Simulation summary

When a substitutional C impurity at the N site paired with a substitutional C impurity at the Si site in beta-silicon nitride [#176] (charge 0, spin 1/2, on the N site with 3 Si at a mean 1.73 Å, about Cs symmetry, nucleus: N with 1 C at 1.53 Å and 2 Si at 1.77 Å, 2.51 Å from the atom with the most spin, mean of 2 alike) is calculated with HSE, the ¹⁴N principal hyperfine coupling constant (smallest in magnitude) is 8.66 MHz, the ¹⁴N principal hyperfine coupling constant (middle by magnitude) is 8.74 MHz, the largest-magnitude principal value of the ¹⁴N hyperfine tensor is 13.7 MHz and the core contribution to A_iso(¹⁴N) is -1.29 MHz.